Cs2MgSiO4 in Cmc21 | r2SCAN+U | compression modulus 35 GPa
Ba2Pd3In5 in Ibam, interstitial Li | r2SCAN | binding energy for single-Li insertion -0.25 eV | voltage for inserting one lithium atom -0.25 V | ΔV on adding one Li atom 10.7 Å³ | change in the cell's net magnetic moment due to a single lithium interstitial 0.00 μ_B
Pr<sub>2</sub>CuGa<sub>3</sub> in P3m1, #156 | PBEsol | atomic volume 21.3 Å^3/atom
K2NiF4-type Ca<sub>2</sub>GeO<sub>4</sub> in I4/mmm, #139, Ga-on-Ge substitution | r2SCAN, against HSE06's band edges | acceptor transition level relative to the valence band maximum 1.01 eV | deepest defect level measured from the nearest band edge 1.01 eV